LuCuAs₂ in #129, point defect Au_{Cu}, sublattice concentration 1/8 by SevenNet-0 (machine-learned potential) -> substitutional energy 0.30 eV
Rh₂Cu₂Zn₃ in #166, point defect Ru_{Rh}, Ru doping level: 25% by HSE06 hybrid DFT -> average DOS within approximately ±0.4 eV of the Fermi level 0.447 states/eV per atom
tetragonal Pt₂Si, point defect Sn_{Pt}, sublattice concentration 1/16 by HSE06 hybrid DFT -> average DOS within approximately ±0.4 eV of the Fermi level 0.268 states/eV per atom
Sr₂AuIn₆ in #147, neutral point defect V_{In}, relative to the pure elements, supercell of 27 atoms by HSE06 hybrid DFT (remark: doubtful: it includes the strain energy of another functional's geometry) -> formation energy E_f 0.82 eV
BaAg2Al2 in P4/nmm, (100) surface, 6.9 Å film by HSE06 hybrid DFT (remark: doubtful: it includes the strain energy of another functional's geometry) -> E_surf 0.70 J/m^2
ordered GaP₀.₇₅As₀.₂₅ in #17, point defect Te_{As}, sublattice concentration 1/4 by r2SCAN+D3(BJ) -> calculated widest DOS gap near the Fermi level E_F 1.423 eV, calculated HOMO-LUMO gap 0.000 eV [measured: GaP0.75As0.25 (alloy, F-43m): band gap 2.12 eV (300 K, indirect, single-crystal epitaxial film, optical measurement)]
Ti3Zn2O in P4132 by PBEsol+DMFT -> long-time d-shell moment in the paramagnet (maximum over sites) 0.311 μB, largest instantaneous d-shell magnetic moment 1.667 μB
Hf₄AlC₂Te in #187, neutral point defect Al_{Hf} (site 1 of 2), 32-atom simulation cell by MGGAC -> average DOS within approximately ±0.4 eV of the Fermi level 0.274 states/eV per atom
La₃AgO₆ in #10, point defect Ra_{La} (6-fold site), sublattice concentration 1/12 by r2SCANh (remark: doubtful: the cell isn't fully relaxed) -> calculated widest DOS gap near the Fermi level E_F 1.677 eV, calculated HOMO-LUMO gap 0.457 eV, net magnetic moment of the simulation cell (spin only) 1 μB, largest atomic spin magnetic moment 0.220 μB
HgS in P42/mnm, (110) surface, 12.7 Å film by r2SCAN+D3(BJ) -> IP 5.90 eV [measured: HgS (phase not stated): ionisation energy 5.9 eV (photoelectric threshold)]
C3N2H4I in C2/m, sheet, 1 layer by rVV10 -> conduction band minimum below the vacuum level 3.19 eV
CsYMnBr₆ in #149, point defect Ba_{Cs}, sublattice concentration 1/6 by r2SCAN meta-GGA -> unit-cell edge length a 7.122 angstrom, lattice constant c 7.919 angstrom, mean dopant–neighbour distance over the 6 closest atoms 3.331 angstrom, relative change in volume per atom -3.020 %
Ti3Au3Zn3AlGa2 in P-1 by r2SCAN meta-GGA -> average volume per atom 15.6 Å3/atom
Cs₂VOF₅ in #107 by HSE06 hybrid DFT -> calculated energy gap 4.92 eV
TiCoGe₂ in #129, neutral point defect V_{Ge} (4-fold site), relative to the pure elements, supercell of 32 atoms by DFT (PBEsol) -> formation energy E_f 2.78 eV
A15 Nb₃Bi by r2SCAN meta-GGA -> unit-cell edge length a 5.352 angstrom [measured: a = 5.32 Å (A15)]
4H-AgI, freestanding sheet, 4-layer by optPBE-vdW (remark: doubtful) -> IP 5.85 eV
CaCu₄Si₃ in #123, point defect Bi_{Si} (5-fold site), sublattice concentration 1/12 by HSE06 hybrid DFT -> substitutional energy 0.27 eV
Mg3Nb6O11 in P-3m1 by HSE06 hybrid DFT -> calculated widest DOS gap near the Fermi level E_F 1.230 eV, calculated HOMO-LUMO gap 1.230 eV
In7P4As3 in P1, Sb substituting for P (site 4 of 4), 1 in 8 by DD-RSH-CAM -> calculated widest DOS gap near the Fermi level E_F 0.721 eV, calculated HOMO-LUMO gap 0.721 eV
Sr₆IrRhC₆P₄N₂ in #6 by DFT (PBEsol) (remark: doubtful: the gap is so narrow that the bands may be inverted) -> directionally averaged hole effective mass (harmonic mean) 0.645 m0
TaRh in #10, (001) surface plane, film thickness 11.3 Å by DFT (PBEsol) -> work function 4.56 eV
Pt₄NiAl₄Co in #38 by r2SCAN meta-GGA -> bulk modulus 198 GPa
MnCo₄Ni₄ in #139, (100) surface plane, film thickness 7.4 Å by HSE12 -> calculated energy gap 0.00 eV